DFT results

Q: What does r2SCAN give for CuAlTeSe (space group Cc, #9)?
A: The electronic permittivity by r2SCAN is 7.88.

Q: What does r2SCAN give for ilmenite-type CuVO$_{3}$ (space group R$\bar{3}$, #148)?
A: The electronic permittivity by r2SCAN is 17.62.

Task: estimate the r2SCAN result for GaSe$_{2}$ (space group P$\bar{1}$, #2).
Answer: electronic permittivity by r2SCAN 6.82

Q: What does r2SCAN give for Cu$_{2}$MgSiSeS$_{3}$ (space group Cm, #8)?
A: The electronic permittivity by r2SCAN is 6.34.

Task: estimate the r2SCAN result for GaAl7N8 (space group Cm).
Answer: electronic permittivity by r2SCAN 4.34

Task: estimate the r2SCAN result for gamma-indium sesquiselenide (space group P6$_{1}$, #169).
Answer: electronic permittivity by r2SCAN 6.81
As measured, In2Se3 (phase not stated) has an electronic permittivity of 9.53.

Q: What does r2SCAN give for cubic spinel zinc indate?
A: The electronic permittivity by r2SCAN is 4.22.

Task: estimate the r2SCAN result for sanmartinite (zinc tungsten oxide).
Answer: electronic permittivity by r2SCAN 4.90